Simulation summary

| compound | case | method | remark | result |
|---|---|---|---|---|
| fluorinated m-ZrO₂(1̄11) with 18.0 F/nm² | ligand transfer F* + SiCl2(CH3)2 → Cl* + SiFCl(CH3)2, which hands Cl to a top Zr atom (originally bonded to 5 F and 3 O), 1.33 nm² slab cell | RPBE//r²SCAN+rVV10 | r2SCAN+rVV10 missed its lab check on barriers; the starting site has a lower form; the surface is metastable, as it has a lower form | intrinsic activation energy (relative to the adsorbed reactant) 1.41 eV; energy of the TS referenced to the separated reactants 1.71 eV; activation energy of the reverse reaction, measured from the adsorbed products 0.71 eV |
| amorphous Al₂O₃ surface with an OH density of 7.2 nm⁻² | reaction [C2H3O2]* + WF6 → F* + [C2H3O2]WF5* at a full inhibitor layer of acetic acid (bound by AcOH + OH* → C2H3O2* + H2O; 5.4 per nm²), less one molecule per cell,, A = 1.11 nm², P = 10 Pa | transition-state theory on HSE06-D3(BJ)//r²SCAN+rVV10 | not checked against measurements; one patch of a glass that a learned potential made; the product can fall back, so it assumes a further step that takes 1 s; the reference layer relaxed to a lower form; the slab has a lower form; with estimated vibrations | log10 of the net rate per site in s⁻¹ at 250 °C, for this reaction in the absence of competing ones -14.0; log10 of the net rate per site in s⁻¹ at 400 °C, for this reaction in the absence of competing ones -13.8; log10 of the net rate per site in s⁻¹ at 550 °C, for this reaction in the absence of competing ones -13.7 |